Computed values

- 4H-SiC (P63mc), Co interstitial (Co(i)), 4H polytype, charge -1, atom: Si with 4 C at 1.88 to 1.95 Å and 1 Co at 2.22 Å, 2.2 Å from the defect: PBEsol ΔSCF on r2SCAN geometries (remark: such values missed their lab check; the frozen core may make Si's shifts 10 to 20% too large) core-level Si 2p binding-energy shift (relative to the same site in the perfect crystal) -0.51 eV, core-level Si 2p binding-energy shift (relative to the mean over Si's sites in the perfect crystal) -0.49 eV
- gas-phase dissociation MgCp(NEt2)⁻ → MgCp + NEt2⁻: ωB97M-V//ωB97X-D3(BJ) (remark: not checked against measurements; the ion is at best metastable) dissociation energy at 0 K 2.21 eV
- cubic BN (F-43m) with Sn on 6.25% of the B sites (5.3×10²¹ cm⁻³), periodic array of neutral dopants, at the undoped r2SCAN lattice, no spin-orbit coupling: r2SCAN (remark: the same calculation in HSE06 missed its lab check) optical effective mass (undoped host with as many electrons in rigid bands) 0.481 m_e, unscreened plasma energy (undoped host with as many electrons in rigid bands) 3.90 eV
- amorphous SiOCN (hydrogen content 11 at.%, cell composition Si40O40N18C10H14), reaction Si-O + CH3OH → Si-OCH3 + H-O of one molecule with one Si-O bond, at one 1.68 Å bond picked for a low product, with the attacked Si bonded to 2 O, 1 N and 1 C, and the leaving O to 2 Si at an angle of 153° to the bond: r2SCAN+rVV10 (remark: the glass is a bond-switching model) zero-point correction to the energy of the molecule beside the bond before it reacts (relative to the free gas and the empty glass) 0.04 eV, zero-point correction to the transition-state energy (relative to the free gas and the empty glass) 0.00 eV, zero-point correction to the reaction energy (from the free gas and the empty glass) 0.08 eV
- F_N substitution in amorphous HfO2 and amorphous SiO2 stacked between TiN(001) electrodes with 1.7 more O atoms per nm², in the electrode's outer plane at interface 1 (with the amorphous HfO2), at a site bonded to 5 Ti, 8.6×10¹³ per cm²: HSE06 (remark: one site in one model) Bader charge of the F atom -0.88 e
- diamond (C), pair made of interstitial C and Ge at a substitutional site (C(i)–Ge(C)), energetically preferred configuration in each charge state: HSE06 lowest principal value of the elastic dipole (positive if it expands the crystal) (charge -1, Fermi level at the valence band top) 38.2 eV, middle principal value of the elastic dipole (positive if it expands the crystal) (charge -1, Fermi level at the valence band top) 49.5 eV, highest principal value of the elastic dipole (positive if it expands the crystal) (charge -1, Fermi level at the valence band top) 97.8 eV
- substitution of C2H2N3⁻ for H2O in aqueous [Ir(H2O)6]³⁺ to form [Ir(C2H3N3)(OH)(H2O)4]²⁺, ligand, in any protonation state: 1,2,4-triazole: r2SCAN-D4/SMD//B3LYP-D4 with no outer waters (remark: the same calculation in ωB97M-V/SMD missed its lab check; the method's mean absolute error on like measurements is 10.1 log units) log10 of the binding constant at 25 °C 30.7
- H2SO4-assisted hydrolysis of the Si–O bond in the SiO2 cluster model SiF3-OSiH3 in aqueous solution, explicit solvation by 3 extra waters, 1 molar etchant in preassociated form, associative channel: ωB97M-V/SMD//B3LYP-D4 (remark: this method missed its lab check) electronic energy of the product complex relative to the separated reactants -20.5 kJ/mol
- m-ZrO2, pair made of Y at the Zr position and F at the O position (YZr–FO), energetically preferred configuration in each charge state: HSE06 (remark: not checked against measurements) change in formation energy at a hydrostatic volume change of -1.5% (charge 0) 116 meV, change in formation energy at a hydrostatic volume change of +1.5% (charge 0) -120 meV, change in formation energy at -2% biaxial strain in the (001) plane (charge 0) 181 meV, change in formation energy at +2% biaxial strain in the (001) plane (charge 0) -192 meV, change in formation energy at -1% strain under uniaxial stress along [100] (charge 0) 39 meV, change in formation energy at +1% strain under uniaxial stress along [100] (charge 0) -43 meV
- InGaZnO4 (P2/m), Li on Zn's site next to Sn on In's site, with its cations ordered, on the In site with 6 O neighbours at a mean 2.19 Å, net spin 2 μB at charge +2 and 1 μB at charge +1: DD-r2SCAN (remark: the pair isn't bound at some charges) transition level above valence band (+2/+1) 0.58 eV, transition level below conduction band (+2/+1) 3.50 eV
- h-BN (P63/mmc), C on B's site next to N on B's site, at the measured lattice, charge 0, C1 symmetry, atom: the defect's C, with 3 N as neighbours: r2SCAN single-atom (Einstein) wavenumber (stiffest axis, with all other atoms held) 1296 cm-1, single-atom (Einstein) wavenumber (middle axis, with all other atoms held) 1063 cm-1, single-atom (Einstein) wavenumber (softest axis, with all other atoms held) 676 cm-1
- amorphous mixed oxide of indium, gallium and zinc in the atomic proportions 1:4:1, O atom (bonded to 2 In, 1 Ga and 1 Zn; 2.78 Å from the defect) at an O vacancy (charge +2; the missing O was bonded to 3 In and 1 Ga; nearest metals In at 2.4 Å, In at 2.5 Å, In at 2.5 Å, Ga at 2.5 Å and Ga at 3.2 Å): r2SCAN (remark: such values missed their lab check; a learned potential made the glass; includes a lasting rearrangement of the glass) quadrupole coupling C_Q of ¹⁷O 1.99 MHz, field-gradient asymmetry η 0.72
- amorphous mixed oxide of indium, gallium and zinc in the atomic proportions 1:3:6, O atom (of a hydroxyl; neighbours Ga at 2.00 Å (which has 5 O), Zn at 2.10 Å (4 O), Zn at 2.15 Å (3 O); H at 0.987 Å; 0.99 Å from the defect) at interstitial H (charge -1; as a hydroxyl; nearest metals Zn at 2.6 Å, Zn at 2.6 Å, Zn at 2.6 Å, Ga at 2.6 Å and Zn at 2.8 Å): r2SCAN (remark: such values missed their lab check; a learned potential made the glass; it may ionize in a larger cell; metals trap two of the electrons, and in HSE06 such forms are almost never as stable as charge +1; includes a lasting rearrangement of the glass) quadrupole coupling C_Q of ¹⁷O -5.48 MHz, field-gradient asymmetry η 0.73
- zircon-type ZrSiO4, pair made of N at the O position and F at the O position (NO–FO), charge +1, spin 1/2, about Cs symmetry, nucleus: O with 1 Si at 1.62 Å and 2 Zr at 2.13 to 2.28 Å, 2.85 Å from the atom with the most spin, mean of 2 alike: DD-PBE0 on HSE06 geometries isotropic ¹⁷O hyperfine coupling a -2.06 MHz, axial ¹⁷O hyperfine coupling b (A∥ = a + 2b) -2.39 MHz, quadrupole coupling eQVzz/h of ¹⁷O -2.81 MHz, net spin on the atom (in its Voronoi cell) 0.012 electrons
- α-quartz SiO2 (P3221), P on Si's site next to P on Si's site, net spin 1 μB at charge -1 and 0 μB at charge -2, in a metastable form at charge -1: r2SCAN (remark: one charge is never the lowest (negative U); such energies were too low in their lab check) vertical photoionization energy (electron release from charge -2) 3.43 eV, vertical emission energy if radiative (hole capture at charge -2) 3.18 eV, vertical photoionization energy (hole release from charge -1) 6.60 eV
- bilayer of PtSSe (S-Pt-Se from the bottom) in AbC AcB stacking, stacking written from the bottom layer up, anion sites capitalized: optB86b-vdW (remark: not checked against measurements) electrostatic potential step (vacuum above minus below) 1265.5 mV, interlayer shear mode of rigid layers 18.0 cm-1, interlayer breathing mode of rigid layers 28.2 cm-1
- zinc-blende SiGe (F-43m), Se on Si's site, an ordered alloy, charge +1, spin 1/2, about Td symmetry, nucleus: Ge with 4 Si at 2.40 Å, 6.6 Å from the atom with the most spin, mean of 12 alike: PBEsol on HSE06 geometries net spin on the atom (in its Voronoi cell) 0.001 electrons
- perovskite KTaO3, (110) film at -2% biaxial strain, space group Cmmm: r2SCAN+rVV10 (remark: not checked against measurements) share of O in the valence band edge 1, share of Ta in the conduction band edge 0.93
- hexagonal La2O3, pair made of Zr at the La position and Y at the La position (ZrLa–YLa), charge +1, on the O site with 4 La at 2.37 to 2.45 Å, atom: Y with 7 O at 2.27 to 2.67 Å, part of the defect: r2SCAN ΔSCF (remark: such values missed their lab check, which had only other elements) core-level Y 3d binding-energy shift (relative to Y on La's site at charge 0) -0.08 eV, initial-state part of the Y 3d shift (relative to Y on La's site at charge 0) -0.12 eV, final-state (screening) part of the Y 3d shift (relative to Y on La's site at charge 0) 0.04 eV
- amorphous As2Se3 network, reaction As-Se + NH3 → As-NH2 + H-Se of one molecule with one As-Se bond, attack on the As of one AsSe3 unit, at a 2.43 Å bond selected for a low-lying TS and product, leaving Se shared by 2 As at an angle of 91°: transition-state theory on r2SCAN+rVV10 (remark: not checked against measurements; a learned potential made the glass; may be several orders of magnitude too high; no tunnelling or back reaction) log10 of the rate constant in s⁻¹ (once the molecule is beside the bond, 25 °C) -2.5, log10 of the rate per bond in s⁻¹ (in equilibrium with the gas at 1 bar, 25 °C) -6.6
- DMATMS adsorption on bare TaC(100), associative (non-dissociative) adsorption at 0.78 nm⁻²: r2SCAN+rVV10 shortest bond from adsorbate N to surface Ta 2.57 Å, largest change in Si-N bond length on adsorption 0.076 Å, largest change in C-N bond length on adsorption 0.035 Å
- interstitial O near the interface of amorphous HfO2 on amorphous InGaZn4O7, 0.3 Å into the amorphous HfO2 from interface 2, bonded to 1 O at charge +2, bonded to 1 Hf + 1 In + 1 Zn at charge -2, Fermi level at the VBM of amorphous InGaZn4O7, against O2 molecules: HSE06 (remark: one site in one model; includes a wider rearrangement of the stack; not converged with the cell's size; not checked against measurements) formation energy (charge -1) 3.18 eV, formation energy (charge -2) 4.95 eV
- NH2/NH-terminated β-Si3N4(0001) (6.0 NH2/nm², 6.0 NH/nm²), etch step (*N)2SiF2 + HCl(g) + NH3(g) → (*N)SiClF2 + *NH + NH3(g) (HCl breaking the Si-N back bond, with NH3 as the proton's relay; once the site has reacted with 1 HF; the site also has a dative bond to *NH2), cell area 1.50 nm²: rev-vdW-DF2//r2SCAN+rVV10 (remark: r2SCAN+rVV10 missed its lab check on barriers; a higher saddle may lie on the way; other bonds change too; the saddle covers only a later part of the step; the saddle covers only part of the step) reverse barrier (from an intermediate) 1.87 eV
- wurtzite GaN (P63mc), pair made of Mn at the Ga position and F at the N position (MnGa–FN), charge -1, spin 5/2, about C1 symmetry, nucleus: Ga with 4 N at 1.92 to 1.95 Å, 3.24 Å from the atom with the most spin: r2SCAN on HSE06 geometries (remark: the isotropic part lacks core polarization; in a test radical the isotropic part was over 25% off the all-electron value) isotropic ⁶⁹Ga hyperfine coupling a 12.5 MHz, axial ⁶⁹Ga hyperfine coupling b (A∥ = a + 2b) 0.71 MHz
- Cl2 on pristine cubic (bixbyite) Y2O3(111), associative (non-dissociative) adsorption at 0.52 nm⁻²: r2SCAN+rVV10 (remark: at best metastable, as a reacted form is lower in r2SCAN+rVV10) shortest bond from adsorbate Cl to surface Y 2.75 Å, largest change in Cl-Cl bond length on adsorption 0.218 Å
- pre-reactive complex for the protonolysis reaction In(CH3)(OH)2 + H2O → In(OH)3 + CH4 in the gas phase, 2S+1 = 1: ωB97X-D3(BJ) In-C distance (bond that the reaction breaks) 2.12 Å, In-C Mayer bond order (bond that the reaction breaks) 1.09, H-O distance (bond that the reaction breaks) 0.98 Å, H-O Mayer bond order (bond that the reaction breaks) 0.92, In-O distance (bond that the reaction forms) 2.35 Å, In-O Mayer bond order (bond that the reaction forms) 0.37
- gaseous SeF2, name: selenium difluoride: binary-encounter-Bethe (BEB) theory on G0W0 levels//ωB97X-D3(BJ) (remark: not checked against measurements) total electron-impact ionization cross section at 70 eV 5.80 Å², total electron-impact ionization cross section at 100 eV 5.94 Å², total electron-impact ionization cross section at 200 eV 5.11 Å², total electron-impact ionization cross section at 500 eV 3.22 Å², total electron-impact ionization cross section at 1000 eV 2.01 Å²
- elementary step SiH3Cl* → SiH3* + Cl* on the F-precovered (5.1 per nm²) Si-terminated PtSi(011) surface, axes b < a < c, supercell area of 1.58 nm²: RPBE//rev-vdW-DF2 (remark: not checked against measurements; the surface itself rearranges; the layer rearranges into a higher form than its reference, and a lower one may exist) reaction energy (each species adsorbed separately) 0.47 eV
- tetragonal rutile SnO2, pair made of In at the Sn position and F at the O position (InSn–FO), charge +1, spin 1/2, about Cs symmetry, nucleus: O with 2 Sn at 2.17 to 2.18 Å and 1 In at 2.29 Å, with the most spin: r2SCAN on HSE06 geometries quadrupole coupling eQVzz/h of ¹⁷O -8.42 MHz, net spin on the atom (in its Voronoi cell) 0.671 electrons
- isolated slab with 6 metal-atom layers built from bulk P42/nmc Hf0.5Zr0.5O2 in the (101) orientation, indexed on a 3.6 × 3.6 × 5.2 Å cell, Hf and Zr in alternate planes, with 2 H2O taken up on each face, doped with 1 Ge for Hf per 45 Å² cell, dopants in the second cation layer at the face with the higher vacuum level before doping: r2SCAN+rVV10 (remark: this method missed its lab check) segregation energy from the film's middle (negative if favorable) -0.266 eV per Ge
- Si(111), with one OH on each top Si atom, ordered monolayer of the silanetriol C18H40O3Si (O-H* + R-Si(OH)3 → O-Si(OH)2R* + H2O, R = octadecyl), surface density 3.13 molecules per nm², 2 in each cell: BEEF-vdW on rev-vdW-DF2 geometries (remark: this kind of calculation missed its lab check; such changes were mostly too negative; the silanes aren't cross-linked) change in work function on coating (the step in the vacuum level, with no band bending) -0.01 eV
- amorphous GaZnO_x (Ga/Zn = 5/1), Ga atom (bonded to 5 O; to 6 O without the defect; 1.98 Å from the defect) at an O vacancy (charge +2; the missing O was bonded to 3 Ga; nearest metals Ga at 2.0 Å, Ga at 2.1 Å, Ga at 2.7 Å, Ga at 2.9 Å and Ga at 3.3 Å): r2SCAN (remark: such values missed their lab check; a learned potential made the glass; includes a lasting rearrangement of the glass) quadrupole coupling C_Q of ⁷¹Ga -17.4 MHz, field-gradient asymmetry η 0.71